{"formula": "Co10 Fe1 Mn3", "sg": "Pm", "xc": "HSE06", "remark": "doubtful: it includes the strain energy of another functional's geometry", "energy relative to the composition-weighted average of Mn2Co5 and Fe2Co5 in their R-3m forms [meV/atom]": -6.361}